Task: estimate the PET-MAD, in a cluster expansion on structures that the potential relaxed and DFT didn't result for Al10Ag3Na4Si4 (space group I4/mmm) (pair: Ag Al) (remark: or higher).
Answer: temperature of full disorder by a learned potential's cluster expansion 4000 K

Task: estimate the PET-MAD, in a cluster expansion on structures that the potential relaxed and DFT didn't result for Mg6GeSb (space group P4/nmm) (pair: Ge Sb) (remark: or higher).
Answer: temperature of full disorder by a learned potential's cluster expansion 4000 K